DFT results

crystal & space group & case & functional & remark & result \\
\hline
KBaNiF7 & P21/m & element: F, temperature: 800, vacancies: 0 & PET-MAD, by classical dynamics & an upper limit & log10 of the F tracer diffusivity (or its upper bound) at 800 K in the defect-free crystal from universal MLIP molecular dynamics -6.21 cm²/s; log ionic conductivity log₁₀ σ_F at 800 K, or its upper bound, from universal-potential MD simulations of the ideal crystal -0.72 S/cm \\
cubic Cs3AlF6 & Fm-3m & element: F, temperature: 800, vacancies: 0 & PET-MAD, by classical dynamics & an upper limit & log10 of the F tracer diffusivity (or its upper bound) at 800 K in the defect-free crystal from universal MLIP molecular dynamics -8.22 cm²/s; log ionic conductivity log₁₀ σ_F at 800 K, or its upper bound, from universal-potential MD simulations of the ideal crystal -3.40 S/cm \\
CsPb5F11 & Cm & element: F, temperature: 800, vacancies: 0 & PET-MAD, by classical dynamics & - & log10 of the F tracer diffusivity (or its upper bound) at 800 K in the defect-free crystal from universal MLIP molecular dynamics -4.70 cm²/s; log ionic conductivity log₁₀ σ_F at 800 K, or its upper bound, from universal-potential MD simulations of the ideal crystal 0.35 S/cm; activation energy for F diffusion in the perfect crystal from MD with a universal potential 0.25 eV \\
Rb2SrHgF6 & P21/c & element: F, temperature: 800, vacancies: 0 & PET-MAD, by classical dynamics & an upper limit & log10 of the F tracer diffusivity (or its upper bound) at 800 K in the defect-free crystal from universal MLIP molecular dynamics -8.35 cm²/s; log ionic conductivity log₁₀ σ_F at 800 K, or its upper bound, from universal-potential MD simulations of the ideal crystal -3.20 S/cm \\
SrHgCdF6 & P3m1 & element: F, temperature: 800, vacancies: 0 & PET-MAD, by classical dynamics & - & log10 of the F tracer diffusivity (or its upper bound) at 800 K in the defect-free crystal from universal MLIP molecular dynamics -5.77 cm²/s; log ionic conductivity log₁₀ σ_F at 800 K, or its upper bound, from universal-potential MD simulations of the ideal crystal -0.45 S/cm \\
KPbF3 & R3c & element: F, temperature: 800, vacancies: 0 & PET-MAD, by classical dynamics & - & log10 of the F tracer diffusivity (or its upper bound) at 800 K in the defect-free crystal from universal MLIP molecular dynamics -4.91 cm²/s; log ionic conductivity log₁₀ σ_F at 800 K, or its upper bound, from universal-potential MD simulations of the ideal crystal -0.08 S/cm; activation energy for F diffusion in the perfect crystal from MD with a universal potential 0.22 eV \\
NaTlHgF6 & I4mm & element: F, temperature: 800, vacancies: 0 & PET-MAD, by classical dynamics & - & log10 of the F tracer diffusivity (or its upper bound) at 800 K in the defect-free crystal from universal MLIP molecular dynamics -4.97 cm²/s; log ionic conductivity log₁₀ σ_F at 800 K, or its upper bound, from universal-potential MD simulations of the ideal crystal 0.45 S/cm; activation energy for F diffusion in the perfect crystal from MD with a universal potential 0.26 eV \\
PbZrF6 & Cmme & element: F, temperature: 800, vacancies: 0 & PET-MAD, by classical dynamics & an upper limit & log10 of the F tracer diffusivity (or its upper bound) at 800 K in the defect-free crystal from universal MLIP molecular dynamics -7.40 cm²/s; log ionic conductivity log₁₀ σ_F at 800 K, or its upper bound, from universal-potential MD simulations of the ideal crystal -2.32 S/cm \\